Computed values

formula & case & method & remark & result \\
\hline
bare RuAl(110) & ordered monolayer of the alkyne C6H10 (R-C≡CH → RCC* + ½ H2, R = butyl) & BEEF-vdW on rev-vdW-DF2 geometries & not checked against measurements; r2SCAN+rVV10's magnetism here may be an artefact; a small difference, which magnifies errors & grafting energy per additional molecule between grafting densities of 3.19 and 3.99 nm⁻² (negative = favourable) -2.9 eV; grafting energy per additional molecule between grafting densities of 3.99 and 5.32 nm⁻² (negative = favourable) -1.4 eV \\
bare tetragonal SrTiO3(001), TiO2-ended & ordered monolayer of the thiol C4H10S (R-SH → RS* + H*, R = butyl, H* on a surface anion) & r2SCAN+rVV10 on rev-vdW-DF2 geometries & not checked against measurements; a small difference, which magnifies errors; at one density or more, protons moved, so the layer isn't quite the equation's product & grafting energy per additional molecule between grafting densities of 3.30 and 4.95 nm⁻² (negative = favourable) -1.4 eV \\
unmodified AlN (10$\bar{1}$0) surface & ordered monolayer of the phosphonic acid C10H6F17O3P (R-PO(OH)2 → RPO3H* + H*, R = 1H,1H,2H,2H-perfluorodecyl, H* on a surface anion) & r2SCAN+rVV10 on rev-vdW-DF2 geometries & not checked against measurements; a small difference, which magnifies errors; at one density or more, protons moved, so the layer isn't quite the equation's product & grafting energy per additional molecule between grafting densities of 2.16 and 2.59 nm⁻² (negative = favourable) -6.2 eV; grafting energy per additional molecule between grafting densities of 2.59 and 3.24 nm⁻² (negative = favourable) -9.0 eV \\
clean rutile GeO$_2$(110) slab & ordered monolayer of the amine C18H39N (R-NH2 → RNH2*, R = octadecyl) & rev-vdW-DF2 & not checked against measurements; sensitive to the slab's thickness; a small difference, which magnifies errors; at one density or more, not every molecule is bonded to the surface & grafting energy per additional molecule between grafting densities of 3.74 and 4.20 nm⁻² (negative = favourable) -1.8 eV \\